First-principles data

Crystal	Space group	Case	Theory	Formation enthalpy [eV atom⁻¹]
hexagonal PbTaS₂	P6₃/mmc	-	PET-OMAD-S (machine-learned potential)	-0.95
monoclinic AlGaInSb₃	Cm	starting from monoclinic Cm structure 1	MACE-MPA-0+D3(BJ) (machine-learned potential)	-0.07
tetragonal Sn₂MnTmMg	P4/nmm	-	DFT (PBE)	-0.14
monoclinic AlGa₂BAs₄	Pm	-	MACE-MPA-0 (machine-learned potential)	-0.15